Relaxed structures from a DFT study of Cl substituting for Ni at the coincidence interface of Pnma NiSi(010) with two sheets of graphene

They can include metastable forms and reference structures, such as a clean host or a free molecule. Learned potentials proposed many of the starting structures, and made any amorphous part.

A periodic cell (C84ClNi64Si65), relaxed in r2SCAN+rVV10 with the first 58 atoms held:
214
Lattice="5.0979 5.5565 0 -10.1958 11.1131 0 0.3987 -1.5391 21.9629" pbc="T T T"
C 0.135 -0.316 16.065
C -0.919 0.656 16.063
C 1.834 1.535 16.065
C -0.594 2.065 16.065
C 0.781 2.507 16.068
C -3.021 2.595 16.069
C -1.647 3.036 16.068
C 3.533 3.387 16.069
C 1.106 3.917 16.067
C -1.322 4.446 16.077
C 2.48 4.359 16.07
C 0.053 4.889 16.073
C -3.749 4.976 16.093
C -2.375 5.417 16.093
C 2.805 5.77 16.07
C -4.802 5.947 16.101
C 0.378 6.3 16.075
C 1.752 6.742 16.068
C -2.049 6.828 16.102
C -0.675 7.27 16.094
C -4.477 7.357 16.11
C -3.103 7.799 16.105
C -6.905 7.886 16.104
C -5.531 8.328 16.111
C -0.35 8.68 16.095
C -7.959 8.858 16.09
C 1.024 9.122 16.084
C -2.778 9.209 16.11
C -5.206 9.739 16.106
C -1.403 9.651 16.106
C -3.831 10.181 16.111
C -7.634 10.268 16.077
C -6.26 10.71 16.086
C -1.078 11.061 16.106
C -8.687 11.239 16.065
C -3.506 11.59 16.111
C -2.132 12.033 16.112
C -5.935 12.12 16.08
C -4.56 12.562 16.097
C -6.988 13.09 16.068
C -4.235 13.972 16.084
C -5.289 14.943 16.072
Si -0.189 -0.457 19.531
Si -2.741 3.088 19.543
Si 2.358 3.109 19.535
Si -5.304 5.098 19.546
Si -0.199 5.089 19.543
Si -2.754 8.647 19.548
Si -7.851 8.66 19.534
Si -5.306 10.656 19.54
Ni 0.627 1.664 19.604
Ni -1.927 6.532 19.612
Ni 3.173 6.527 19.611
Ni -4.482 7.213 19.619
Ni 0.625 7.204 19.621
Ni -7.029 12.102 19.615
Ni -1.935 12.096 19.614
Ni -4.481 12.772 19.607
Si -3.164 4.692 0.834
Si -5.724 6.567 0.827
Si -0.614 6.555 0.84
Si -8.281 10.273 0.839
Si -3.182 10.253 0.828
Si -5.731 12.132 0.832
Si -0.615 1.004 0.852
Ni -2.295 2.504 0.878
Ni 0.25 3.202 0.877
Si 1.932 4.708 0.851
Ni -7.411 8.076 0.87
Ni -2.301 8.061 0.857
Ni 0.254 8.746 0.867
Ni -4.861 8.758 0.863
Ni -7.408 13.632 0.871
Ni -4.86 14.323 0.866
Si 1.189 1.934 2.532
Si -1.341 3.785 2.52
Ni -4.763 5.287 2.493
Ni 0.339 5.287 2.526
Ni -2.21 5.967 2.498
Ni 2.89 5.966 2.539
Si -3.906 7.462 2.486
Si 1.204 7.465 2.513
Si -1.353 9.347 2.488
Si -6.472 9.372 2.5
Ni -9.867 10.857 2.53
Ni -4.779 10.864 2.507
Ni -7.325 11.548 2.508
Ni -2.228 11.537 2.482
Si -3.921 13.047 2.507
Si -6.456 14.899 2.53
Si -5.73 6.574 4.127
Ni -7.42 8.086 4.131
Ni -2.316 8.057 4.125
Ni -4.865 8.754 4.123
Ni 0.25 8.753 4.142
Si -3.169 10.234 4.115
Si -0.61 0.995 4.217
Ni -2.297 2.508 4.166
Ni 0.242 3.189 4.206
Si -3.16 4.697 4.158
Si 1.921 4.695 4.2
Si -0.624 6.565 4.172
Si -8.276 10.303 4.205
Si -5.739 12.143 4.169
Ni -7.414 13.634 4.201
Ni -4.857 14.327 4.176
Ni -2.24 11.523 5.732
Ni -4.775 5.288 5.768
Ni 0.316 5.308 5.829
Ni -2.243 5.975 5.822
Si -3.932 7.48 5.801
Si 1.224 7.534 5.847
Si -1.362 9.331 5.779
Si -6.444 9.375 5.777
Ni -4.752 10.853 5.764
Si 1.216 1.979 5.945
Si -1.39 3.8 5.865
Si 3.797 3.751 5.892
Ni 2.844 5.955 5.861
Ni -9.855 10.859 5.888
Ni -7.304 11.556 5.896
Si -3.91 13.073 5.852
Si -0.708 1.116 7.371
Si -5.852 6.515 7.377
Si -0.622 6.649 7.411
Ni -7.413 8.12 7.355
Ni -2.361 8.08 7.417
Ni 0.213 8.826 7.439
Si -3.142 10.21 7.379
Ni 2.878 2.505 7.499
Ni 0.105 3.228 7.545
Si 1.908 4.586 7.52
Ni -4.87 8.707 7.497
Si -5.657 12.023 7.501
Ni -2.397 2.665 7.601
Si -3.254 4.87 7.611
Si -8.165 10.304 7.624
Ni -4.755 14.333 7.614
Ni 0.379 5.382 8.921
Ni 0.34 0.032 8.994
Ni -5.089 5.247 9.028
Ni 2.825 6.028 9.013
Si 3.84 4.026 9.075
Ni -2.104 6.303 9.129
Si -4.053 7.317 9.135
Si -6.406 9.617 9.093
Ni -4.476 10.817 9.053
Si -1.429 4.172 9.208
Si 1.06 7.481 9.233
Si -3.547 12.937 9.245
Si -1.109 8.572 9.403
Ni -6.33 7.375 9.476
Ni -5.768 13.025 9.529
Si -0.818 2.052 9.639
Si -2.207 10.821 9.634
Cl 2.179 1.545 9.804
C 0.223 -0.349 12.764
C 0.549 1.06 12.794
C 1.923 1.502 12.81
C -1.881 1.589 12.776
C -0.504 2.032 12.787
C -2.933 2.56 12.765
C 2.246 2.912 12.793
C -0.18 3.443 12.783
C 3.619 3.355 12.768
C 1.194 3.884 12.777
C -2.608 3.97 12.76
C -1.232 4.413 12.768
C 3.945 4.765 12.762
C -3.66 4.942 12.759
C 1.518 5.294 12.762
C 2.892 5.736 12.767
C -0.909 5.822 12.762
C 0.465 6.265 12.76
C -3.336 6.351 12.765
C -1.962 6.793 12.765
C -5.763 6.881 12.775
C -4.388 7.323 12.772
C 0.79 7.674 12.762
C -6.816 7.853 12.769
C -1.638 8.203 12.774
C -0.262 8.646 12.77
C -4.064 8.732 12.773
C -2.69 9.174 12.781
C -6.491 9.263 12.77
C -5.117 9.704 12.772
C -8.92 9.791 12.758
C 0.062 10.056 12.767
C -7.544 10.235 12.771
C -2.366 10.585 12.78
C -0.989 11.028 12.78
C -4.793 11.114 12.772
C -7.221 11.643 12.792
C -3.42 11.558 12.78
C -5.847 12.085 12.77
C -3.094 12.966 12.77
C -5.522 13.496 12.755
C -4.146 13.939 12.757
Si 1.607 0.401 21.145
Si -0.927 2.231 21.145
Ni -4.371 3.761 21.147
Si -3.485 5.942 21.14
Si 1.62 5.939 21.146
Si -6.044 7.805 21.144
Si -0.935 7.797 21.142
Ni -6.927 9.988 21.148
Si -3.493 11.511 21.142
Si -6.036 13.36 21.145
Ni 0.731 3.76 21.152
Ni -1.819 4.419 21.155
Ni 3.285 4.425 21.161
Ni -9.473 9.329 21.151
Ni -4.381 9.327 21.15
Ni -1.83 9.984 21.154

A periodic cell (C84ClNi64Si65), relaxed in r2SCAN+rVV10 with the first 58 atoms held:
214
Lattice="5.0979 5.5565 0 -10.1958 11.1131 0 0.3987 -1.5391 21.9629" pbc="T T T"
C 0.135 -0.316 16.065
C -0.919 0.656 16.063
C 1.834 1.535 16.065
C -0.594 2.065 16.065
C 0.781 2.507 16.068
C -3.021 2.595 16.069
C -1.647 3.036 16.068
C 3.533 3.387 16.069
C 1.106 3.917 16.067
C -1.322 4.446 16.077
C 2.48 4.359 16.07
C 0.053 4.889 16.073
C -3.749 4.976 16.093
C -2.375 5.417 16.093
C 2.805 5.77 16.07
C -4.802 5.947 16.101
C 0.378 6.3 16.075
C 1.752 6.742 16.068
C -2.049 6.828 16.102
C -0.675 7.27 16.094
C -4.477 7.357 16.11
C -3.103 7.799 16.105
C -6.905 7.886 16.104
C -5.531 8.328 16.111
C -0.35 8.68 16.095
C -7.959 8.858 16.09
C 1.024 9.122 16.084
C -2.778 9.209 16.11
C -5.206 9.739 16.106
C -1.403 9.651 16.106
C -3.831 10.181 16.111
C -7.634 10.268 16.077
C -6.26 10.71 16.086
C -1.078 11.061 16.106
C -8.687 11.239 16.065
C -3.506 11.59 16.111
C -2.132 12.033 16.112
C -5.935 12.12 16.08
C -4.56 12.562 16.097
C -6.988 13.09 16.068
C -4.235 13.972 16.084
C -5.289 14.943 16.072
Si -0.189 -0.457 19.531
Si -2.741 3.088 19.543
Si 2.358 3.109 19.535
Si -5.304 5.098 19.546
Si -0.199 5.089 19.543
Si -2.754 8.647 19.548
Si -7.851 8.66 19.534
Si -5.306 10.656 19.54
Ni 0.627 1.664 19.604
Ni -1.927 6.532 19.612
Ni 3.173 6.527 19.611
Ni -4.482 7.213 19.619
Ni 0.625 7.204 19.621
Ni -7.029 12.102 19.615
Ni -1.935 12.096 19.614
Ni -4.481 12.772 19.607
Si -0.606 1.015 0.833
Si -3.166 4.686 0.818
Si 1.926 4.709 0.837
Si -5.723 6.564 0.812
Si -0.611 6.551 0.832
Ni -2.302 8.054 0.837
Ni -4.856 8.752 0.842
Si -3.171 10.244 0.808
Si -8.272 10.267 0.825
Si -5.726 12.137 0.817
Ni -4.851 14.324 0.849
Ni -2.294 2.506 0.865
Ni 0.253 3.203 0.869
Ni -7.404 8.07 0.851
Ni 0.251 8.744 0.855
Ni -7.406 13.634 0.87
Si 1.194 1.934 2.526
Si -1.335 3.791 2.505
Ni -4.768 5.283 2.474
Ni 0.341 5.29 2.526
Ni -2.216 5.967 2.473
Ni 2.895 5.976 2.498
Si -3.907 7.455 2.466
Si 1.198 7.466 2.493
Si -1.365 9.338 2.475
Si -6.455 9.362 2.476
Ni -9.854 10.862 2.501
Ni -4.766 10.854 2.466
Ni -7.312 11.538 2.491
Ni -2.223 11.523 2.467
Si -3.908 13.037 2.48
Si -6.437 14.924 2.491
Ni -2.303 2.507 4.122
Si -3.172 4.711 4.139
Si -5.733 6.556 4.119
Si -0.649 6.583 4.141
Ni -7.407 8.068 4.101
Ni -2.334 8.053 4.12
Ni -4.861 8.735 4.104
Ni 0.234 8.761 4.111
Si -3.184 10.232 4.107
Si -5.696 12.131 4.13
Ni -7.369 13.639 4.129
Ni -4.847 14.322 4.144
Si -0.627 0.989 4.181
Ni 0.259 3.202 4.207
Si 1.959 4.712 4.18
Si -8.257 10.264 4.16
Ni -2.253 11.499 5.732
Si 1.285 1.869 5.753
Si -1.417 3.821 5.772
Ni -4.792 5.262 5.751
Ni 0.324 5.333 5.756
Ni -2.245 5.969 5.837
Si -3.947 7.465 5.812
Si 1.225 7.536 5.793
Si -6.4 9.327 5.766
Si -1.392 9.302 5.793
Ni -9.845 10.842 5.836
Ni -4.754 10.847 5.776
Ni -7.247 11.528 5.804
Si -3.894 13.051 5.806
Si 3.76 3.791 5.853
Ni 2.868 5.997 5.856
Ni 0.272 3.203 7.211
Ni -7.392 8.089 7.348
Si -0.63 1.096 7.431
Si -5.873 6.428 7.388
Si -0.567 6.596 7.446
Ni -2.371 8.046 7.441
Ni 0.214 8.785 7.393
Si -8.182 10.207 7.445
Si -3.205 10.188 7.411
Ni 2.838 2.557 7.527
Ni -2.292 2.663 7.537
Si 1.788 4.782 7.543
Ni -4.883 8.643 7.535
Si -5.65 12.131 7.468
Ni -4.807 14.313 7.469
Si -3.307 4.812 7.598
Si -1.062 4.214 8.729
Ni 0.413 -0.235 8.867
Si 1.227 1.823 8.924
Ni 2.897 6.075 8.908
Ni -2.101 6.166 9.018
Ni -0.034 10.674 9.042
Ni -7.245 11.483 9.01
Si 3.714 4.04 9.076
Si -4.06 7.185 9.14
Si 1.146 7.391 9.081
Ni -4.621 10.899 9.067
Si -6.411 9.44 9.202
Si -3.496 12.967 9.236
Si -1.035 8.433 9.402
Ni -6.329 7.245 9.485
Ni -5.642 13.195 9.542
Si -2.281 10.728 9.592
Cl 0.362 3.208 10.351
C 0.149 -0.234 12.816
C 1.847 1.618 12.85
C 3.546 3.471 12.825
C -2.681 4.084 12.846
C 3.872 4.88 12.84
C -3.733 5.056 12.801
C -3.409 6.465 12.796
C -2.034 6.907 12.811
C -5.837 6.995 12.772
C -4.461 7.437 12.777
C 0.717 7.789 12.832
C -6.89 7.968 12.762
C -1.711 8.317 12.797
C -4.138 8.847 12.769
C -0.335 8.76 12.804
C -2.764 9.288 12.783
C -6.566 9.378 12.755
C -5.191 9.819 12.756
C -8.994 9.908 12.771
C -0.01 10.17 12.789
C -7.62 10.35 12.762
C -2.439 10.7 12.777
C -1.063 11.142 12.783
C -4.866 11.229 12.756
C -3.493 11.673 12.769
C -7.296 11.759 12.779
C -5.92 12.201 12.758
C -3.168 13.082 12.761
C -5.596 13.612 12.765
C -4.22 14.055 12.758
C 0.472 1.175 12.877
C -1.953 1.704 12.887
C -0.581 2.145 12.947
C -3.006 2.675 12.855
C 2.173 3.029 12.895
C -1.306 4.526 12.904
C 1.445 5.407 12.902
C -0.982 5.937 12.855
C 2.82 5.85 12.87
C 0.392 6.379 12.864
C -0.257 3.558 12.991
C 1.122 4.001 12.969
Si 1.611 0.401 21.14
Si -0.926 2.233 21.139
Ni -4.369 3.756 21.142
Ni 0.733 3.759 21.143
Ni -1.816 4.417 21.146
Si -3.486 5.933 21.127
Si 1.619 5.937 21.14
Si -6.043 7.808 21.135
Si -0.934 7.798 21.133
Ni -9.469 9.329 21.143
Ni -4.379 9.324 21.144
Ni -6.925 9.99 21.144
Ni -1.827 9.983 21.14
Si -3.491 11.505 21.132
Si -6.035 13.362 21.14
Ni 3.286 4.427 21.155

A slab (C84ClNi64Si65), relaxed in r2SCAN+rVV10 with the first 58 atoms held:
214
Lattice="5.0979 5.5565 0 -10.1958 11.1131 0 0 0 31.92" pbc="T T F"
C -0.594 2.065 9.863
C 0.781 2.507 9.867
C -1.647 3.036 9.866
C 1.106 3.917 9.866
C -1.322 4.446 9.875
C 2.48 4.359 9.868
C 0.053 4.889 9.871
C -3.749 4.976 9.891
C -2.375 5.417 9.891
C 2.805 5.77 9.868
C -4.802 5.947 9.9
C 4.179 6.213 9.862
C 0.378 6.3 9.873
C 1.752 6.742 9.866
C -2.049 6.828 9.9
C -0.675 7.27 9.892
C -4.477 7.357 9.908
C -3.103 7.799 9.903
C -6.905 7.886 9.902
C 2.077 8.152 9.867
C -5.531 8.328 9.909
C -0.35 8.68 9.893
C -7.959 8.858 9.888
C 1.024 9.122 9.882
C -2.778 9.209 9.908
C -5.206 9.739 9.904
C -1.403 9.651 9.904
C -3.831 10.181 9.909
C -7.634 10.268 9.876
C -6.26 10.71 9.884
C -1.078 11.061 9.904
C -8.687 11.239 9.863
C -3.506 11.59 9.909
C -2.132 12.033 9.91
C -5.935 12.12 9.878
C -8.362 12.648 9.864
C -4.56 12.562 9.895
C -6.988 13.09 9.866
C -4.235 13.972 9.882
C -6.663 14.5 9.867
C -5.289 14.943 9.87
C -4.963 16.354 9.863
Si -2.741 3.088 13.341
Si 2.358 3.109 13.333
Si -0.199 5.089 13.341
Si -2.754 8.647 13.346
Si -7.851 8.66 13.332
Si -5.306 10.656 13.338
Si -0.206 10.655 13.345
Si -5.287 16.213 13.329
Ni 0.627 1.664 13.402
Ni -1.927 6.532 13.411
Ni 3.173 6.527 13.409
Ni -4.482 7.213 13.417
Ni 0.625 7.204 13.419
Ni -7.029 12.102 13.413
Ni -1.935 12.096 13.412
Ni -4.481 12.772 13.406
C 0.464 1.192 6.502
C -0.59 2.165 6.502
C 2.163 3.044 6.502
C -0.264 3.573 6.503
C 1.11 4.017 6.502
C -2.692 4.103 6.509
C -1.318 4.546 6.507
C 3.863 4.896 6.502
C -3.745 5.075 6.515
C 1.435 5.425 6.503
C 2.809 5.869 6.502
C -0.992 5.955 6.51
C 0.382 6.398 6.507
C -3.42 6.484 6.517
C -2.046 6.928 6.515
C -5.847 7.013 6.52
C 3.135 7.278 6.503
C -4.474 7.457 6.52
C 0.707 7.807 6.509
C -6.901 7.986 6.518
C -1.721 8.336 6.517
C 2.081 8.251 6.507
C -0.347 8.78 6.515
C -4.148 8.865 6.52
C -2.774 9.309 6.52
C -6.576 9.394 6.515
C -5.202 9.838 6.518
C -9.003 9.924 6.507
C -0.021 10.188 6.517
C -7.629 10.367 6.51
C -2.449 10.717 6.52
C -4.876 11.247 6.516
C -1.075 11.161 6.52
C -3.502 11.69 6.518
C -7.304 11.776 6.507
C -5.93 12.22 6.51
C -8.358 12.749 6.503
C -3.177 13.099 6.515
C -5.605 13.628 6.507
C -4.231 14.072 6.51
C -6.658 14.601 6.503
C -4.959 16.453 6.503
Si -0.926 2.23 14.947
Si -3.486 5.943 14.943
Si -6.046 7.807 14.945
Si -0.935 7.797 14.943
Si -3.492 11.515 14.947
Si -6.036 13.36 14.949
Ni 0.732 3.762 14.955
Ni -1.821 4.417 14.96
Ni 3.284 4.427 14.961
Si 1.62 5.943 14.95
Ni -4.381 9.329 14.955
Ni 0.728 9.318 14.952
Ni -6.93 9.99 14.956
Ni -1.832 9.983 14.953
Si -8.588 11.522 14.954
Ni -4.372 14.89 14.954
Si -2.767 3.149 16.604
Si 2.327 3.177 16.62
Si -0.214 5.01 16.616
Ni -1.9 6.522 16.623
Ni 3.204 6.525 16.646
Ni -4.462 7.215 16.633
Ni 0.648 7.203 16.636
Si -7.882 8.743 16.616
Si -2.779 8.714 16.597
Si -5.334 10.595 16.605
Si -0.233 10.581 16.598
Ni -7.006 12.101 16.65
Ni -1.91 12.099 16.636
Ni -4.46 12.787 16.637
Si -5.311 16.137 16.623
Ni 0.648 1.663 16.654
Si -0.942 2.239 18.306
Ni 0.741 3.75 18.31
Ni -1.817 4.419 18.271
Ni 3.291 4.436 18.304
Si -3.508 5.916 18.259
Si 1.602 5.93 18.292
Si -6.068 7.83 18.276
Si -0.961 7.799 18.269
Ni -4.374 9.327 18.271
Ni 0.727 9.299 18.267
Ni -6.923 10.011 18.298
Ni -1.83 9.989 18.265
Si -8.602 11.519 18.321
Si -3.51 11.51 18.279
Si -6.053 13.376 18.301
Ni -4.365 14.889 18.311
Si -2.776 3.151 19.933
Ni -1.925 6.511 19.91
Ni -4.467 7.203 19.898
Ni 0.634 7.2 19.928
Si -2.783 8.692 19.902
Si -5.315 10.611 19.938
Si -0.238 10.576 19.915
Ni -1.914 12.104 19.918
Ni -4.452 12.793 19.946
Ni 0.651 1.662 19.997
Si 2.346 3.18 19.991
Si -0.235 5.015 19.951
Ni 3.196 6.527 19.963
Si -7.876 8.755 19.979
Ni -6.993 12.115 19.98
Si -5.318 16.134 20.002
Ni -1.858 9.968 21.534
Ni 0.724 3.752 21.608
Ni -1.857 4.426 21.596
Si -3.544 5.924 21.591
Si 1.6 5.96 21.625
Si -6.016 7.838 21.557
Si -0.99 7.769 21.586
Ni -4.362 9.33 21.57
Ni 0.708 9.275 21.557
Ni -6.883 10.023 21.628
Si -3.511 11.537 21.625
Si -1 2.26 21.651
Ni 3.271 4.442 21.682
Si -8.564 11.53 21.673
Si -5.988 13.347 21.678
Ni -4.355 14.895 21.68
Ni -1.879 12.136 23.124
Si -0.241 5.047 23.227
Ni -1.977 6.507 23.23
Ni 0.593 7.234 23.22
Si -2.792 8.651 23.194
Si -0.362 10.491 23.166
Ni 0.609 1.69 23.283
Si 2.33 3.111 23.329
Ni -4.477 7.118 23.305
Si -7.806 8.683 23.283
Si -5.214 10.557 23.344
Ni -6.904 12.094 23.343
Si -5.373 16.229 23.3
Si -2.875 3.287 23.386
Ni 3.126 6.64 23.364
Ni -4.383 12.71 23.441
Ni -4.311 14.903 24.704
Ni 0.751 3.786 24.779
Ni 3.267 4.466 24.76
Ni 0.349 9.173 24.803
Ni -6.834 9.966 24.772
Si -8.576 11.407 24.786
Si -1.013 2.459 24.888
Ni -1.738 4.655 24.902
Si -3.697 5.679 24.941
Ni -4.133 9.272 24.861
Si -3.173 11.338 24.884
Si 1.504 5.904 24.967
Si -5.992 7.91 25.011
Si -6.019 13.47 24.986
Si -0.709 6.945 25.203
Ni -0.893 11.258 25.278
Si -1.881 9.173 25.503
Cl -6.222 12.759 26.95

A slab (C84ClNi64Si65), relaxed in r2SCAN+rVV10 with the first 58 atoms held:
214
Lattice="5.0979 5.5565 0 -10.1958 11.1131 0 0 0 31.92" pbc="T T F"
C -0.594 2.065 9.863
C 0.781 2.507 9.867
C -1.647 3.036 9.866
C 1.106 3.917 9.866
C -1.322 4.446 9.875
C 2.48 4.359 9.868
C 0.053 4.889 9.871
C -3.749 4.976 9.891
C -2.375 5.417 9.891
C 2.805 5.77 9.868
C -4.802 5.947 9.9
C 4.179 6.213 9.862
C 0.378 6.3 9.873
C 1.752 6.742 9.866
C -2.049 6.828 9.9
C -0.675 7.27 9.892
C -4.477 7.357 9.908
C -3.103 7.799 9.903
C -6.905 7.886 9.902
C 2.077 8.152 9.867
C -5.531 8.328 9.909
C -0.35 8.68 9.893
C -7.959 8.858 9.888
C 1.024 9.122 9.882
C -2.778 9.209 9.908
C -5.206 9.739 9.904
C -1.403 9.651 9.904
C -3.831 10.181 9.909
C -7.634 10.268 9.876
C -6.26 10.71 9.884
C -1.078 11.061 9.904
C -8.687 11.239 9.863
C -3.506 11.59 9.909
C -2.132 12.033 9.91
C -5.935 12.12 9.878
C -8.362 12.648 9.864
C -4.56 12.562 9.895
C -6.988 13.09 9.866
C -4.235 13.972 9.882
C -6.663 14.5 9.867
C -5.289 14.943 9.87
C -4.963 16.354 9.863
Si -2.741 3.088 13.341
Si 2.358 3.109 13.333
Si -0.199 5.089 13.341
Si -2.754 8.647 13.346
Si -7.851 8.66 13.332
Si -5.306 10.656 13.338
Si -0.206 10.655 13.345
Si -5.287 16.213 13.329
Ni 0.627 1.664 13.402
Ni -1.927 6.532 13.411
Ni 3.173 6.527 13.409
Ni -4.482 7.213 13.417
Ni 0.625 7.204 13.419
Ni -7.029 12.102 13.413
Ni -1.935 12.096 13.412
Ni -4.481 12.772 13.406
C 0.47 1.164 6.502
C -0.584 2.137 6.503
C 2.169 3.016 6.503
C -0.258 3.546 6.504
C 1.115 3.989 6.503
C -2.686 4.075 6.51
C -1.312 4.519 6.508
C 3.868 4.869 6.503
C -3.74 5.048 6.516
C 1.441 5.398 6.504
C 2.815 5.842 6.503
C -0.987 5.927 6.511
C 0.387 6.371 6.508
C -3.414 6.456 6.518
C -2.04 6.9 6.516
C -5.842 6.985 6.521
C 3.14 7.25 6.503
C -4.468 7.429 6.521
C 0.713 7.779 6.51
C -6.896 7.958 6.519
C 2.087 8.223 6.508
C -1.715 8.308 6.518
C -4.143 8.838 6.521
C -0.341 8.752 6.516
C -2.769 9.281 6.521
C -6.57 9.367 6.516
C -5.196 9.811 6.519
C -8.998 9.896 6.508
C -0.016 10.161 6.518
C -7.624 10.34 6.511
C -2.443 10.69 6.521
C -1.069 11.134 6.521
C -4.871 11.219 6.516
C -7.298 11.748 6.508
C -3.497 11.663 6.519
C -5.924 12.192 6.511
C -8.352 12.721 6.504
C -3.171 13.071 6.516
C -5.599 13.6 6.508
C -4.225 14.044 6.511
C -6.653 14.573 6.504
C -4.953 16.426 6.504
Si -0.927 2.233 14.946
Si -3.487 5.946 14.945
Si 1.619 5.943 14.95
Si -6.045 7.806 14.944
Si -0.939 7.799 14.943
Si -3.491 11.515 14.948
Si -6.032 13.36 14.947
Ni 0.732 3.763 14.959
Ni -1.825 4.419 14.959
Ni 3.285 4.427 14.962
Ni -4.38 9.33 14.951
Ni 0.726 9.32 14.955
Ni -6.927 9.989 14.955
Ni -1.832 9.984 14.955
Si -8.586 11.52 14.951
Ni -4.369 14.889 14.955
Si -2.772 3.154 16.605
Si 2.334 3.171 16.617
Si -0.223 5.019 16.61
Ni -1.907 6.528 16.629
Ni 3.203 6.527 16.641
Ni -4.464 7.218 16.633
Ni 0.643 7.209 16.632
Si -7.875 8.741 16.619
Si -2.784 8.72 16.602
Si -5.327 10.589 16.609
Si -0.235 10.584 16.601
Ni -6.998 12.098 16.645
Ni -1.909 12.099 16.639
Ni -4.454 12.783 16.641
Si -5.308 16.138 16.622
Ni 0.652 1.661 16.651
Si -0.949 2.25 18.291
Ni 0.737 3.753 18.292
Ni -1.826 4.427 18.273
Ni 3.291 4.436 18.295
Si -3.521 5.929 18.272
Si 1.598 5.932 18.282
Si -6.06 7.825 18.283
Si -0.967 7.805 18.272
Ni -4.373 9.325 18.285
Ni 0.722 9.306 18.27
Ni -6.91 10.007 18.302
Ni -1.833 9.989 18.274
Si -8.586 11.514 18.311
Si -3.51 11.507 18.287
Si -6.045 13.371 18.302
Ni -4.357 14.884 18.307
Si -2.779 3.152 19.931
Si -0.237 5.022 19.936
Ni -1.931 6.515 19.912
Ni 3.195 6.533 19.941
Ni -4.477 7.205 19.938
Ni 0.631 7.204 19.923
Si -2.8 8.701 19.925
Si -0.244 10.575 19.929
Ni -1.91 12.109 19.927
Ni -4.442 12.791 19.949
Ni 0.649 1.665 19.965
Si 2.346 3.173 19.966
Si -7.856 8.754 19.982
Si -5.307 10.596 19.972
Ni -6.986 12.111 19.985
Si -5.311 16.15 19.971
Ni -1.863 9.977 21.549
Si -0.988 2.249 21.636
Ni 0.729 3.748 21.573
Ni -1.85 4.415 21.587
Ni 3.28 4.459 21.632
Si -3.545 5.912 21.603
Si 1.603 5.958 21.605
Si -6.043 7.833 21.615
Si -0.98 7.763 21.58
Ni -4.364 9.335 21.646
Ni 0.706 9.275 21.574
Si -3.491 11.551 21.638
Ni -4.353 14.907 21.635
Ni -6.889 10.028 21.653
Si -8.577 11.531 21.655
Si -5.992 13.367 21.659
Si -0.215 5.018 23.221
Ni -1.954 6.471 23.214
Ni 0.606 7.215 23.218
Si -2.727 8.617 23.203
Si -0.384 10.51 23.173
Ni -1.923 12.19 23.246
Ni 0.625 1.681 23.271
Si 2.302 3.173 23.282
Ni 3.139 6.616 23.341
Ni -4.466 7.133 23.312
Si -7.859 8.76 23.332
Ni -6.931 12.116 23.315
Si -5.356 16.208 23.312
Si -2.847 3.258 23.369
Si -5.203 10.626 23.378
Ni -4.405 12.775 23.364
Ni 0.755 3.767 24.802
Ni 3.238 4.496 24.801
Ni 0.413 9.187 24.779
Ni -4.116 9.278 24.803
Ni -6.83 10.033 24.805
Ni -4.336 14.951 24.811
Si -0.995 2.41 24.893
Ni -1.714 4.612 24.888
Si -3.634 5.685 24.911
Si -8.581 11.478 24.876
Si -6.068 13.549 24.851
Si 1.474 5.906 24.986
Si -5.979 7.968 24.978
Si -3.22 11.389 25.079
Si -0.736 6.978 25.177
Ni -0.801 11.302 25.257
Si -1.837 9.246 25.427
Cl -3.8 12.153 26.949
